Within HSE06 ΔSCF on r²SCAN+rVV10 geometries, a surface O atom (bonded to H and Si, and to Hf of the adsorbate; level with the adsorbate-free surface's top heavy atom) beside the adsorbed product of the step O-Hf(C5H5)(NMe2)2* + NH3 → O-Hf(NH2)(NMe2)2* + CpH (earlier: HfCp(NMe2)3 binds at O-H and loses NMe2 as HNMe2) on α-cristobalite SiO2(101) surface with 4.9 single silanol groups per nm² (coverage 0.61 × 10¹⁴ cm⁻²) (remark: its lab check passed, but had no case like this; the product may have lower forms) is found to have a core-level O 1s binding energy (from the vacuum level of the adsorbate-free surface, calibrated to one measured line) of 538.96 eV and a core-level O 1s binding-energy shift (relative to the substrate's own line) of 1.01 eV.
A surface O atom (bonded to H and Ge, and to Si of the adsorbate; donating an H bond to Cl; level with the adsorbate-free surface's top heavy atom) beside reacted SiMe3Cl (split into C3H9Si (on O) and Cl (with no bond to the surface)) on Ge(100)-(2×1), with one OH and one H on each dimer, and every OH on the same side of the row (coverage 0.78 per nm²) was studied in PBEsol ΔSCF on r²SCAN+rVV10 geometries (remark: its lab check passed, but had no case like this; other products may be lower), where its core-level O 1s binding energy (from the vacuum level of the adsorbate-free surface, calibrated to one measured line) equals 537.08 eV.
Within PBEsol ΔSCF on r²SCAN+rVV10 geometries, an O atom (bonded to C and Si; accepting an H bond from O) of intact adsorbed (3-aminopropyl)triethoxysilane on hydroxylated monoclinic HfO2(-111), with 2.3 terminal OH and 2.3 bridging OH per nm² (coverage 0.76 per nm²) (remark: its lab check passed, but had no case like this; partly dissociated, with a bond stretched by over 18%; a bond of the surface opens) is found to have a core-level O 1s binding energy (from the vacuum level of the adsorbate-free surface, calibrated to one measured line) of 536.98 eV and a core-level O 1s binding-energy shift (relative to the substrate's own line) of 1.63 eV.
Within RPBE ΔSCF on r²SCAN+rVV10 geometries, a surface O atom (bonded to 2 Ru, and to Ge of the adsorbate; 0.5 Å above the adsorbate-free surface's top heavy atom) beside reacted GeCl4 (split into Cl2Ge (on O and Ru) and 2 × Cl (on Ru)) on Ru(0001)-(2×2) with 0.25 ML of O in hcp sites (coverage 0.99 × 10¹⁴ cm⁻²) (remark: its lab check passed, but had no case like this; other products may be lower) is found to have a core-level O 1s binding energy (from the Fermi level, calibrated to one measured line) of 529.83 eV.
An O atom (bonded to C; O-C 1.14 Å; one of 3 alike) of intact adsorbed Mo(CO)6 on bare Ir(111) (coverage 0.98 per nm²) was studied in r²SCAN ΔSCF on r²SCAN+rVV10 geometries (remark: its lab check passed, but had no case like this; at best metastable, as a reacted form is lower; a charge-transfer final state, so the main line may lie higher), where its core-level O 1s binding energy (from the Fermi level, calibrated to one measured line) equals 532.19 eV.
Within r²SCAN ΔSCF on r²SCAN+rVV10 geometries, a surface O atom (bonded to 5 Al; 2.2 Å below the adsorbate-free surface's top heavy atom; one of 2 alike) beside reacted SiH2 (split into Si (on O) and 2 × H (on Al)) on clean (0001) face of Al2O3 in the alpha phase (coverage 0.73 × 10¹⁴ cm⁻²) (remark: its lab check passed, but had no case like this; other products may be lower) is found to have a core-level O 1s binding energy (from the vacuum level of the adsorbate-free surface, calibrated to one measured line) of 535.71 eV, a core-level O 1s binding-energy shift (relative to the substrate's own line) of 0.37 eV, an initial-state part of the O 1s shift (relative to the substrate's own line) of 0.41 eV and a final-state (screening) part of the O 1s shift (relative to the substrate's own line) of -0.04 eV.
A surface O atom (bonded to Ga and In; accepting an H bond from N; 1.2 Å below the adsorbate-free surface's top heavy atom) beside reacted ZrCp(NMe2)3 (turned into C11H24N3Zr (with H from the slab, on Ga and O)) on amorphous InGaZnO4 bearing 6.9 OH groups per square nanometer (coverage 0.86 × 10¹⁴ cm⁻²) was studied in HSE06 ΔSCF on r²SCAN+rVV10 geometries (remark: its lab check passed, but had no case like this; one small patch, and a learned potential made the glass; the surface is metastable, as it has a lower form; other products may be lower), where its core-level O 1s binding energy (from the vacuum level of the adsorbate-free surface, calibrated to one measured line) equals 534.47 eV and its core-level O 1s binding-energy shift (relative to the substrate's own line) equals -0.06 eV.
An O atom (bonded to 3 Al at 1.74 to 1.92 Å; 3.1 Å from the defect's centre; 3.5 Å into the amorphous Al2O3 from the electrode's outer plane) at interstitial N (1.3 Å outside the electrode's outer plane) in a stack of amorphous Al2O3 between Mo(110) electrodes with 6.2 more O per nm² was studied in r²SCAN ΔSCF (remark: atoms' shifts narrowly missed their lab check; one small model of the interface; the stack has a lower, rebuilt form; includes a wider rearrangement of the stack; the oxide's binding energies are probably too high), where its core-level O 1s binding energy (from the Fermi level, calibrated to one measured line) equals 531.58 eV.
An O atom (bonded to H and C, and to Ni of the surface) of intact adsorbed CF3COOH on pristine (010) facet of Pnma NiSi (smallest lattice constant b) (coverage 0.89 × 10¹⁴ cm⁻²) was studied in r²SCAN ΔSCF on r²SCAN+rVV10 geometries (remark: its lab check passed, but had no case like this; the thin slab distorts; the surface is metastable, as it has a lower form; at best metastable, as a reacted form is lower), where its core-level O 1s binding energy (from the Fermi level, calibrated to one measured line) equals 533.17 eV.
Within r²SCAN ΔSCF on r²SCAN+rVV10 geometries, a surface O atom (bonded to 3 Mo, and to Ru of the adsorbate; 0.1 Å above the adsorbate-free surface's top heavy atom) beside reacted (benzene)(1,3-cyclohexadiene)ruthenium (split into C6H8Ru (on Mo and O) and C6H6 (with no bond to the surface)) on O-covered Mo(110) (0.50 ML, threefold sites, 2×1) (coverage 0.89 × 10¹⁴ cm⁻²) (remark: its lab check passed, but had no case like this; other products may be lower) is found to have a core-level O 1s binding energy (from the Fermi level, calibrated to one measured line) of 530.59 eV.
A surface O atom (bonded to 3 Ti; 2.4 Å below the surface's top heavy atom; one of 6 alike) of pristine anatase TiO2(101) was studied in PBEsol ΔSCF on r²SCAN+rVV10 geometries, where its core-level O 1s binding energy (from the vacuum level, calibrated to one measured line) equals 536.25 eV and its core-level O 1s binding-energy shift (relative to the substrate's own line) equals 0.58 eV.
An O atom (in CO; bonded to C; one of 2 alike) of reacted Mo(CO)6 (split into C4MoO4 (on Rh) and 2 × CO (on Rh)) on bare (111)-oriented rhodium surface (coverage 1.01 × 10¹⁴ cm⁻²) was studied in r²SCAN ΔSCF on r²SCAN+rVV10 geometries (remark: its lab check passed, but had no case like this; other products may be lower), where its core-level O 1s binding energy (from the Fermi level, calibrated to one measured line) equals 530.27 eV.
Within r²SCAN ΔSCF, an added O atom (bonded to 2 Hf at 1.88 to 1.95 Å with an angle of 137°; 4.3 Å into the amorphous HfO2 from the electrode's outer plane) at interstitial O (4.3 Å into the amorphous HfO2 from the electrode's outer plane) in a stack of TiN(001)/a-HfO2/TiN(001) MIM structure with 5.2 added oxygen atoms per nm² (remark: atoms' shifts narrowly missed their lab check; one small model of the interface; the stack has a lower, rebuilt form; includes a wider rearrangement of the stack; atoms move off their sites; the oxide's binding energies are probably too high) is found to have a core-level O 1s binding energy (from the Fermi level, calibrated to one measured line) of 529.54 eV.
Within HSE06 ΔSCF on r²SCAN+rVV10 geometries, an O atom (bonded to C and Al; accepting an H bond from O) of intact adsorbed AlMe2(OiPr) on Si(100)-(2×1), with one OH and one H on each dimer, and every OH on the same side of the row (coverage 0.85 per nm²) (remark: its lab check passed, but had no case like this) is found to have a core-level O 1s binding energy (from the vacuum level of the adsorbate-free surface, calibrated to one measured line) of 535.30 eV.
A surface O atom (bonded to 2 H and Zn; donating an H bond to Br, donating an H bond to O; 0.6 Å above the adsorbate-free surface's top heavy atom) beside reacted HBr (split into Br (on Zn) and H (on O)) on hydroxylated (0001) surface of wurtzite ZnO with 5.6 bridging OH groups per nm² (coverage 0.92 × 10¹⁴ cm⁻²) was studied in r²SCAN ΔSCF on r²SCAN+rVV10 geometries (remark: its lab check passed, but had no case like this; the slab has an unscreened polarization field; the slab's own field lowers the top's lines by roughly 0.2 eV against the substrate's; other products may be lower), where its core-level O 1s binding energy (from the vacuum level of the adsorbate-free surface, calibrated to one measured line) equals 536.30 eV, its core-level O 1s binding-energy shift (relative to the substrate's own line) equals 3.02 eV and its initial-state part of the O 1s shift (relative to the substrate's own line) equals 1.27 eV.